Calculated properties

vacuum-separated ZrO2 (101) slab containing 8 cation planes and constructed from the non-centrosymmetric orthorhombic structure (space group Pca2_1), polar along c, each face carrying 3 × 2 F in place of 3 O per 37 Å² | r2SCAN+rVV10 (remark: not checked against measurements; includes the effect of the field from its faces' net charge; it may have no barrier to the lower form; only metastable) | half the slab's total excess 2D stress along the 5.06 Å lattice vector (tensile positive) -0.55 N/m | half the slab's total excess 2D stress perpendicular to the 5.06 Å lattice vector (tensile positive) -1.53 N/m | absolute off-diagonal in-plane component of the excess stress tensor per face, with one axis along the 5.06 Å cell edge 0.46 N/m